| Crystal | Case | Method | Remark | Result |
|---|---|---|---|---|
| the reaction NH2N* → NHN* + H* on Ir(111) | - | harmonic transition-state theory on optB88-vdW//rev-vdW-DF2 | the same calculation in rev-vdW-DF2 missed its lab check on barriers | log10 of the forward rate constant in s⁻¹ (200 °C) 4.4; log10 of the forward rate constant in s⁻¹ (300 °C) 6.0; log10 of the forward rate constant in s⁻¹ (400 °C) 7.1; log10 of the backward rate constant in s⁻¹ (300 °C, per site at unit coverages) 4.7 |
| wurtzite AlN:C,O (4.17% C and 4.17% O on an anion-site basis) | Al48C2N44O2 periodic cell, no epitaxial constraint, relaxed lattice, free of domain walls | LDA | not checked against measurements | piezoelectric constant e33 1.75 C/m²; piezoelectric constant e31 -0.67 C/m²; piezoelectric constant e15 -0.35 C/m²; piezoelectric constant e31,f of a clamped film -1.23 C/m² |